GGA-PBEsol run on B4 zinc oxide(10-10) surface, 8.4 Å thick layer finished: surface energy σ = 1.00 J/m^2
PET-OMat-S (machine-learned potential) run on NbCrAlC(11-20) surface (P-6m2), 6.0 Å thick layer finished: surface energy σ = 2.37 J/m^2
optB88-vdW run on Nb2Mo3(110) surface (C2/m), 12.7 Å thick layer (remark: doubtful: it includes the strain energy of another functional's geometry) finished: surface energy σ = 3.00 J/m^2
GGA-PBEsol run on ordered Mg0.5Zn0.5Se(11-20) surface (R3m), 6.1 Å thick layer finished: surface energy σ = 0.47 J/m^2
CHGNet 0.3.0 (machine-learned potential) run on ordered Ga0.5Al0.5P(11-20) surface (P3m1), 11.5 Å thick layer finished: surface energy σ = 0.44 J/m^2
GGA-PBEsol run on NiAs-type nickel(II) sulfide(11-20) surface, 5.1 Å thick layer finished: surface energy σ = 0.66 J/m^2
SevenNet-0 (machine-learned potential) run on Pb3SSe2(010) surface (Immm), 12.1 Å thick layer finished: surface energy σ = 0.12 J/m^2
RPBE run on ordered Ge0.5Si0.5O2(110) surface (C2221), 10.2 Å thick layer (remark: doubtful: it includes the strain energy of another functional's geometry) finished: surface energy σ = 0.88 J/m^2
SevenNet-l3i5 (machine-learned potential) run on ordered Hf0.5Ti0.5GeSi(100) surface (C2), 4.4 Å thick layer finished: surface energy σ = 1.23 J/m^2
MACE-MPA-0+D3(BJ) (machine-learned potential) run on ferroelectric lithium tantalate(11-20) surface (R3c), 10.4 Å thick layer finished: surface energy σ = 1.54 J/m^2
MACE-MPA-0 (machine-learned potential) run on RuAsP(100) surface (Pmn21), 4.4 Å thick layer finished: surface energy σ = 1.36 J/m^2
GGA-PBEsol run on SnSiO4 (I41/amd), (110) surface, 9.3 Å film (remark: doubtful: it includes the strain energy of another functional's geometry) finished: surface energy σ = 1.18 J/m^2
GGA-PBE run on full-Heusler Co2FeAl(110) surface, 4.0 Å thick layer (remark: doubtful: it includes the strain energy of another functional's geometry) finished: surface energy σ = 2.66 J/m^2
MACE-MPA-0 (machine-learned potential) run on PdCd3 (Pm-3m), (111) surface, 9.6 Å film finished: surface energy σ = 0.56 J/m^2
DFT-LDA run on WC-type niobium nitride(11-20) surface, 5.8 Å thick layer finished: surface energy σ = 3.35 J/m^2
GGA-PBE run on TiTaSi2(100) surface (Immm), 5.4 Å thick layer finished: surface energy σ = 2.01 J/m^2
MACE-MPA-0 (machine-learned potential) run on molybdenum diphosphide(010) surface (Cmc21), 11.2 Å thick layer finished: surface energy σ = 1.28 J/m^2
PET-OMat-S (machine-learned potential) run on ordered GeS0.2Se0.4Te0.4(010) surface (Cm), 6.0 Å thick layer (remark: doubtful: the cell's symmetry or starting geometry may have kept it from a lower structure) finished: surface energy σ = 0.33 J/m^2
PET-MAD-S 1.6 (machine-learned potential) run on β-Sn3N4 (P63/m), (0001) surface, 3.5 Å film finished: surface energy σ = 0.92 J/m^2
GGA-PBEsol run on ordered Sc0.5In0.5N(10-10) surface (R-3m), 5.6 Å thick layer finished: surface energy σ = 2.57 J/m^2
GGA-PBEsol run on ordered Hf0.25Ti0.75N(010) surface (C2/m), 7.6 Å thick layer finished: surface energy σ = 3.03 J/m^2
PET-OMat-S (machine-learned potential) run on ordered In0.4Al0.6Sb(11-20) surface (R3m), 6.7 Å thick layer finished: surface energy σ = 0.45 J/m^2
EAM (force field) run on Ag2CuAl(100) surface (I-4m2), 7.7 Å thick layer finished: surface energy σ = 1.14 J/m^2
PET-OMAD-S (machine-learned potential) run on ordered Ta0.5Nb0.5N(100) surface (Imm2), 10.1 Å thick layer finished: surface energy σ = 3.27 J/m^2
PET-OMat-S (machine-learned potential) run on PbCdSeTe(11-20) surface (R3m), 8.7 Å thick layer finished: surface energy σ = 0.13 J/m^2
GGA-PBE run on TiGeSi (Fdd2), (010) surface, 6.4 Å film (remark: doubtful: it includes the strain energy of another functional's geometry) finished: surface energy σ = 1.67 J/m^2
GGA-PBE run on FeB-type titanium monosilicide(001) surface, 10.0 Å thick layer finished: surface energy σ = 2.42 J/m^2
GGA-PBEsol run on Hg4S2SeTe (Cm), (010) surface, 4.3 Å film finished: surface energy σ = 0.13 J/m^2
PET-OMAD-S (machine-learned potential) run on Ta2NbIr (Fm-3m), (110) surface, 6.8 Å film finished: surface energy σ = 2.55 J/m^2
PET-OMAD-S (machine-learned potential) run on PdSeS(010) surface (P21/c), 11.5 Å thick layer finished: surface energy σ = 0.64 J/m^2
r²SCAN run on CoNi2Si6(100) surface (I4/mmm), 3.8 Å thick layer (remark: doubtful: it includes the strain energy of another functional's geometry) finished: surface energy σ = 1.61 J/m^2
SevenNet-l3i5 (machine-learned potential) run on MoSi2-type Hf2Cu(110) surface, 8.8 Å thick layer finished: surface energy σ = 1.40 J/m^2